crystal	system	method	remark	result
H out-diffusion at the Si/Ti-terminated Ti$_5$Si$_3$(0001) surface	hydrogen at 2.1 atoms per nm², moving from its lowest energy minimum at depths of 2.15 to 4.3 Å to its lowest at depths up to 2.15 Å	rev-vdW-DF2	not checked against measurements	overall energy barrier without zero-point correction 0.40 eV; zero-point vibrational energy (ZPVE) correction to the barrier height 0.06 eV; attempt frequency ν$_0$ (T = 300 °C) 6.9e+12 s⁻¹
OH-functionalized amorphous SiO$_2$ (4.1 groups/nm²)	reaction O-H* + O-Y(MeCp)2* → (O)2Y(MeCp)* + MeCpH (later ligand exchange; following O-H* + Y(MeCp)3 → O-Y(MeCp)2* + MeCpH; the grafted Y is bonded to one O and one OH of the surface), lateral cell size 1.45 nm²	HSE06-D3(BJ)//r²SCAN+rVV10 with a ωB97M-V cluster correction	r2SCAN+rVV10 missed its lab check on barriers; one patch of a glass that a learned potential made; the path ends above the lowest product, and the step's own rise may be far lower	overall barrier E$_b$ (biggest climb from any state to a downstream state, up to and including desorption) 1.99 eV
outward diffusion of B at the Mo/Si-terminated tetragonal MoSi2(110) surface	1.9 B atoms/nm², from its most stable site up to 2.15 Å deep to that on the surface	BEEF-vdW on rescaled rev-vdW-DF2 geometries	not checked against measurements; metastable, as a structure with a displaced host atom lies lower; the highest saddle may be that of a move along the surface; the saddle leads to a state with a displaced host atom	overall energy barrier without zero-point correction 0.20 eV
bare GaP(110) surface	etch step *Ga + *PH2 + HCl(g) → *Ga-Cl + PH3(g) (HCl turning PH2 into PH3; once the site has reacted with 2 HCl), A = 1.25 nm² per surface cell	HSE06-D3(BJ)//r²SCAN+rVV10	not checked against measurements; a better way to the gas may need less; a lower path may exist; the saddle may be that of another motion	largest cumulative energy rise from any state to a later one on the reaction and desorption pathway 1.33 eV
Ti(0001) + 3.4 Br nm⁻² (terrace)	etch step *TiBr2 + *Br → TiBr3(g) (the Ti is an adatom, and takes Br from the terrace), A = 1.19 nm² per surface cell	r²SCAN+rVV10	not checked against measurements; a higher saddle may lie on the way; r2SCAN+rVV10's magnetism here may be an artefact; the open-shell product is less sure	largest cumulative energy rise from any state to a later one on the reaction and desorption pathway 5.17 eV
diffusion of subsurface H toward the Rh(100) surface	H overlayer of areal density 15.5 nm⁻² (9 atoms per cell), most weakly held atom rising from its optimal site 2.15 to 4.3 Å beneath the surface to its optimal site no more than 2.15 Å beneath it, remainder left adsorbed	BEEF-vdW on rescaled rev-vdW-DF2 geometries	not checked against measurements	overall energy barrier without zero-point correction 0.42 eV
hydroxylated monoclinic HfO2(-111), with 2.3 terminal OH and 2.3 bridging OH per nm²	reaction O-TiCl3* + H2O → O-TiCl2(OH)* + HCl (co-reactant's ligand exchange; following O-H* + TiCl4 → O-TiCl3* + HCl; the grafted Ti is bonded to two O of the surface), 1.31 nm² cell	rev-vdW-DF2//r²SCAN+rVV10	r2SCAN+rVV10 missed its lab check on barriers; a higher saddle may lie on the way; the barrier may be largely the molecule's release from another site; the path ends above the lowest product, and the step's own rise may be far lower; the products lie above the transition state; the saddle covers only part of the step	overall barrier E$_b$ (biggest climb from any state to a downstream state, up to and including desorption) 1.57 eV
inward transport of atomic nitrogen at the Al$_3$Ta (110) facet terminated by aluminum	N overlayer of areal density 4.3 nm⁻² (3 atoms per cell), most weakly held atom penetrating from its optimal site on the surface to its optimal site no more than 2.15 Å beneath it, remainder left adsorbed	BEEF-vdW on rescaled rev-vdW-DF2 geometries	not checked against measurements	overall energy barrier without zero-point correction 1.15 eV
alpha-AlF$_3$ (01-12) slab with one surplus AlF$_3$ formula unit on the surface	ligand transfer F* + SiI(CH3)3 → I* + SiF(CH3)3, which hands I to the added Al atom (originally bonded to 5 F), A = 1.92 nm² per surface cell	rev-vdW-DF2//r²SCAN+rVV10	r2SCAN+rVV10 missed its lab check on barriers; a higher saddle may lie on the way; a lower path may exist; the barrier may be largely the molecule's release from another site; the product has a lower form	largest cumulative energy rise from any state to a later one on the reaction and desorption pathway 1.69 eV
H-terminated Ge(100)-(2×1) with one H per dimer atom	reaction Ge-H* + Hf(NEtMe)4 → Ge-NEtMe* + HfH(NEtMe)3 (ligand's swap with surface hydrogen), lateral cell area of 1.28 nm²	HSE06-D3(BJ)//r²SCAN+rVV10	not checked against measurements	max(E$_j$ − E$_i$) over all states i and later states j of the reaction path, including the desorbed state 1.76 eV
Ru(0001) + 4.0 I nm⁻² (terrace)	etch step *RuI + *I → RuI2(g) (the Ru is an adatom, and takes I from the terrace), A = 1.01 nm² per surface cell	r²SCAN+rVV10	not checked against measurements; the open-shell product is less sure	largest cumulative energy rise from any state to a later one on the reaction and desorption pathway 5.53 eV
pristine β-Ga$_2$O$_3$(010)	etch step *Ga + *OH + HCl(g) → *Ga-Cl + H2O(g) (HCl turning OH into H2O; once the site has reacted with 1 HCl), 1.37 nm² slab model	HSE06-D3(BJ)//r²SCAN+rVV10	not checked against measurements; a barrierless path may exist; a higher saddle may lie on the way; includes a rearrangement after desorption; the surface is metastable, as it has a lower form	max(E$_{later}$ − E$_{earlier}$) over all pairs of states on the reaction pathway, desorption included 1.32 eV
inward O diffusion step at the RuAl(110) surface terminated by Al and Ru	O overlayer of areal density 10.5 nm⁻² (8 atoms per cell), most weakly held atom penetrating from its optimal site on the surface to its optimal site no more than 2.15 Å beneath it, remainder left adsorbed	BEEF-vdW on rescaled rev-vdW-DF2 geometries	not checked against measurements; the saddle leads to a state with another adatom moved	overall energy barrier without zero-point correction 1.23 eV
outward diffusion of O at the Al-terminated NiAl(100) surface	1.5 O atoms/nm², from its most stable site up to 2.15 Å deep to that on the surface	r²SCAN+rVV10 on rescaled rev-vdW-DF2 geometries	not checked against measurements; run without spin, though it may be magnetic	overall energy barrier without zero-point correction 0.58 eV
Si(110) surface with each topmost Si atom bonded to one H atom	etch step (*Si)(*SiH)2SiH + F(g) → (*Si)(*SiH)2Si• + HF(g) (F• taking H), 1.25 nm² slab model	rev-vdW-DF2//r²SCAN+rVV10	r2SCAN+rVV10 missed its lab check on barriers; a lower path may exist; no saddle was found; semilocal DFT tends to lower or remove radicals' barriers	max(E$_{later}$ − E$_{earlier}$) over all pairs of states on the reaction pathway, desorption included 0.21 eV
β-ZrF4(100)	ligand transfer F* + Al(C2H5)3 → C2H5* + AlF(C2H5)2, which hands C2H5 to a top Zr atom (originally bonded to 6 F), 1.54 nm² cell	RPBE//r²SCAN+rVV10	r2SCAN+rVV10 missed its lab check on barriers; a higher saddle may lie on the way; a lower path may exist; the product has a lower form	largest cumulative energy rise from any state to a later one on the reaction and desorption pathway 1.05 eV